compound  theory  energy change from the start [eV]
Si: the Si(001) surface with 4 O added, structure 8f2df3  r²SCAN  -3.17